crystal  symmetry  theory  remark  result
NaIrS2  R-3m, rhombohedral  r²SCAN  -  directional harmonic mean hole mass ⟨1/m_h*⟩⁻¹ 0.888 m0
PbCdSe2  R3m  r2SCAN+rVV10  -  directional harmonic mean hole mass ⟨1/m_h*⟩⁻¹ 0.790 m0
Li2CdSnTe3Se  Cm, monoclinic  r²SCAN  -  directional harmonic mean hole mass ⟨1/m_h*⟩⁻¹ 0.414 m0; frequency of the highest optical mode at Γ in the computed cell 345.8 cm⁻¹; mixing energy relative to Li2CdSnTe4 and Li2CdSnSe4 in the I-42m structure 4.670 meV/atom
InGaAlP3  Cc, monoclinic  LDA  -  directional harmonic mean hole mass ⟨1/m_h*⟩⁻¹ 0.236 m0
Pt3SO5  R3, rhombohedral  HSE06+D3(BJ)  -  directional harmonic mean hole mass ⟨1/m_h*⟩⁻¹ 1.516 m0; G_Hill 56.20 GPa; Young's modulus (Voigt–Reuss–Hill average) 138.2 GPa; frequency of the highest optical mode at Γ in the computed cell 649.0 cm⁻¹; mixing energy relative to PtO2 and PtS2 in the P-3m1 structure 49.64 meV/atom; Poisson's ratio (Hill) 0.230
ThOsH6  R-3m, rhombohedral  PBEsol+SOC  doubtful  directional harmonic mean hole mass ⟨1/m_h*⟩⁻¹ 2.273 m0
RbOsF6  R-3m, rhombohedral  LDA  -  directional harmonic mean hole mass ⟨1/m_h*⟩⁻¹ 6.281 m0; maximum site-projected spin moment 2.018 μB
MgSiPAs  Cc, monoclinic  PBEsol+SOC  -  directional harmonic mean hole mass ⟨1/m_h*⟩⁻¹ 0.280 m0
ZnCN2  R-3m, rhombohedral  r2SCAN+rVV10  doubtful  directional harmonic mean hole mass ⟨1/m_h*⟩⁻¹ 0.777 m0
MgSc2GeN4  I-42m  r2SCAN+D3(BJ)  -  directional harmonic mean hole mass ⟨1/m_h*⟩⁻¹ 3.924 m0
ScSbSeTe2  C2/m  optB88-vdW  -  directional harmonic mean hole mass ⟨1/m_h*⟩⁻¹ 0.397 m0
Ba2CdCaSe4  P2/m, monoclinic  GGA-PBEsol  -  directional harmonic mean hole mass ⟨1/m_h*⟩⁻¹ 0.392 m0; G_Hill 20.94 GPa; Young's modulus (Voigt–Reuss–Hill average) 54.82 GPa; Poisson's ratio (Hill) 0.309; longitudinal sound velocity v_l (polycrystalline) 3.777 km s⁻¹
Cd4PbS5  R3m  TASK  doubtful  directional harmonic mean hole mass ⟨1/m_h*⟩⁻¹ 1.198 m0
RbBeP  P63/mmc, hexagonal  r²SCAN  -  directional harmonic mean hole mass ⟨1/m_h*⟩⁻¹ 0.413 m0
Na3Hg2In3Te8  P-4  SCAN+rVV10  -  directional harmonic mean hole mass ⟨1/m_h*⟩⁻¹ 0.293 m0
GaAl3SbAs3  P3m1  TASK  -  directional harmonic mean hole mass ⟨1/m_h*⟩⁻¹ 0.283 m0
GaAlSe3  R3c, rhombohedral  MS-PBEl  -  directional harmonic mean hole mass ⟨1/m_h*⟩⁻¹ 0.483 m0
Sr6SiGeO2  Imm2  mTASK  -  directional harmonic mean hole mass ⟨1/m_h*⟩⁻¹ 0.234 m0
MgAgI3  R-3, rhombohedral  mTASK  -  directional harmonic mean hole mass ⟨1/m_h*⟩⁻¹ 0.848 m0
HgZn3Te2S2  Cm, monoclinic  WC  doubtful  directional harmonic mean hole mass ⟨1/m_h*⟩⁻¹ 0.225 m0
Mg2HgZnS4  I-42m, tetragonal  r²SCAN  -  directional harmonic mean hole mass ⟨1/m_h*⟩⁻¹ 0.502 m0
ScInSSe  R3m, rhombohedral  r²SCAN  -  directional harmonic mean hole mass ⟨1/m_h*⟩⁻¹ 0.312 m0; G_Hill 20.05 GPa; Young's modulus (Voigt–Reuss–Hill average) 49.90 GPa; stiffness matrix element C11 79.46 GPa; stiffness matrix element C12 21.14 GPa
Ca2AuN  R3m  GGA-PBEsol  doubtful: two programs disagree under PBEsol  directional harmonic mean hole mass ⟨1/m_h*⟩⁻¹ 2.827 m0
In2MnCdF6  Fm-3m, cubic  GGA-PBEsol  not the ground state; doubtful  directional harmonic mean hole mass ⟨1/m_h*⟩⁻¹ 1.826 m0